At the PW91 level, AuK2ORb in P4/mmm, no. 123 (remark: doubtful) shows an electron effective mass of 0.37 m_e.